Calculated properties

[PBEsol] Ca-substituted wurtzite Al0.75Sc0.25N, 6.25% on cation sites, with 2.08% of N sites vacant to compensate, cell relaxed to zero stress, single Al33Sc12Ca3N47 SQS, all units switched together via the layered hexagonal phase (remark: not checked against measurements): switching barrier Eb = 59.8 meV per formula unit, ΔE between final and initial polarization states, E_final − E_initial, with dopants kept on their original sites = 15.4 meV per formula unit, spontaneous polarization Ps (half the switched charge along c) = 99.8 μC/cm2
[PBEsol] V/N co-substituted polar orthorhombic HfO2, V at 12.5% of the cation sublattice and N at 6.25% of the anion sublattice, stress-free, single Hf28V4O60N4 special quasirandom structure, collective polarization reversal through the nonpolar tetragonal intermediate (remark: not checked against measurements; the tetragonal structure is distorted): switching barrier Eb = 77.0 meV per formula unit, ΔE between final and initial polarization states, E_final − E_initial, with dopants kept on their original sites = 30.5 meV per formula unit, spontaneous polarization Ps (half the switched charge along c) = 40.0 μC/cm2
[r2SCAN+rVV10] polar o-ZrO2 with 3.12% of the cations replaced by Sr and 1.56% of the O sites left vacant as compensation, (001) film, -3% biaxial strain, Zr31SrO63 SQS cell, homogeneous polarization switching with polar and spacer layers interchanged (remark: not checked against measurements): switching barrier Eb = 56.8 meV per formula unit, ΔE between final and initial polarization states, E_final − E_initial, with dopants kept on their original sites = 31.5 meV per formula unit, spontaneous polarization Ps (half the switched charge along c) = 58.4 μC/cm2
[PBEsol] Zn-substituted wurtzite Al0.75Sc0.25N, 18.8% on cation sites, with 6.25% of N sites vacant to compensate, stress-free, one Al27Sc12Zn9N45 SQS, most favourable unconstrained ferroelectric reversal path identified in a cell of 48 f.u. (remark: not checked against measurements): switching barrier Eb = 42.1 meV per formula unit
[PBEsol] polar o-HfO2 with 3.12% of the cations replaced by Ca and 1.56% of the O sites left vacant as compensation, (001) thin film, in-plane biaxial strain 0%, one Hf31CaO63 quasirandom supercell, homogeneous ferroelectric switching along the Pbcm path in which O²⁻ penetrates the cation planes (remark: not checked against measurements): switching barrier Eb = 169.5 meV per formula unit, ΔE between final and initial polarization states, E_final − E_initial, with dopants kept on their original sites = -0.1 meV per formula unit, spontaneous polarization Ps (half the switched charge along c) = 66.3 μC/cm2
[LDA] polar o-HfO2 with 18.8% of the cations replaced by Al and 4.69% of the O sites left vacant as compensation, stress-free, one Hf26Al6O61 SQS, most favourable unconstrained ferroelectric reversal path identified in a cell of 32 f.u. (remark: not checked against measurements; the polar phase is strongly distorted): switching barrier Eb = 11.0 meV per formula unit
[LDA] Pca2₁ Hf0.5Zr0.5O2, (001) film, in-plane biaxial strain -2%, a single quasi-random Hf16Zr16O64 configuration, best (lowest) unconstrained path found for reversing P in 32 f.u. (remark: not checked against measurements; the path passes a structure below both polar states): switching barrier Eb = 31.6 meV per formula unit
[r2SCAN+rVV10] Hf0.5Zr0.5O2 (Pca2₁) doped with Ce at 6.25% of the cation sublattice, (111) film, +1% biaxial strain, Hf15Zr15Ce2O64 SQS cell, homogeneous polarization switching with polar and spacer layers interchanged (remark: not checked against measurements; another path to the same state is lower): switching barrier Eb = 78.4 meV per formula unit
[LDA] polar orthorhombic (Pca21) ZrO2 with Y on 6.25% of the cation sites and F on 3.12% of the anion sites, stress-free, one quasi-random Zr30Y2O62F2 cell, uniform polarization reversal with the polar and spacer layers swapping roles (remark: not checked against measurements): switching barrier Eb = 55.6 meV per formula unit, ΔE between final and initial polarization states, E_final − E_initial, with dopants kept on their original sites = 36.8 meV per formula unit, spontaneous polarization Ps (half the switched charge along c) = 53.2 μC/cm2
[r²SCAN] Ga/F co-substituted polar orthorhombic ZrO2, Ga at 3.12% of the cation sublattice and F at 1.56% of the anion sublattice, zero stress, single Zr31GaO63F SQS cell, homogeneous polarization switching with polar and spacer layers interchanged (remark: not checked against measurements; another path to the same state is lower): switching barrier Eb = 73.5 meV per formula unit
[r2SCAN+rVV10] wurtzite AlN doped with 25% In on the cation sites, with the dopants aligned in continuous columns along the c axis, stress-free Al36In12N48 supercell, lowest-barrier unconstrained polarization reversal pathway found in 48 f.u. (remark: not checked against measurements): switching barrier Eb = 96.9 meV per formula unit
[PBEsol] polar orthorhombic (Pca21) ZrO2 with Ce on 12.5% of the cation sites, with the dopants filling adjacent cation planes in turn, normal to the polar phase's c axis, stress-free, Zr28Ce4O64 cell, lowest unconstrained path found for polarization reversal in 32 formula units (remark: not checked against measurements; its saddle is one of uniform reversal): switching barrier Eb = 14.1 meV per formula unit
[HSE06 on r2SCAN+rVV10 geometries] wurtzite GaN co-doped with Zn (12.5% of cation sites) and Mo (4.17% of cation sites), cell relaxed to zero stress, single Ga40Zn6Mo2N48 SQS, all units switched together via the layered hexagonal phase (remark: not checked against measurements): switching barrier Eb = 367.5 meV per formula unit
[PBEsol] polar o-HfO2 with 3.12% of the cations replaced by Ba and 1.56% of the O sites left vacant as compensation, (001) thin film, in-plane biaxial strain +2%, one Hf31BaO63 quasirandom supercell, homogeneous ferroelectric switching along the Pbcm path in which O²⁻ penetrates the cation planes (remark: not checked against measurements): switching barrier Eb = 164.1 meV per formula unit, ΔE between final and initial polarization states, E_final − E_initial, with dopants kept on their original sites = -0.1 meV per formula unit, spontaneous polarization Ps (half the switched charge along c) = 68.2 μC/cm2
[r²SCAN] GaN (wurtzite), La content 8.33% of cation sites, (0001) film, in-plane biaxial strain -2%, a single quasi-random Ga44La4N48 configuration, best (lowest) unconstrained path found for reversing P in 48 f.u. (remark: not checked against measurements): switching barrier Eb = 87.2 meV per formula unit
[HSE06 on r2SCAN+rVV10 geometries] polar orthorhombic (Pca21) HfO2 with La on 6.25% of the cation sites, Sc on 6.25% of the cation sites and compensating vacancies on 3.12% of the O sites, stress-free, one quasi-random Hf28La2Sc2O62 cell, lowest unconstrained path found for polarization reversal in 32 formula units (remark: not checked against measurements): switching barrier Eb = 45.6 meV per formula unit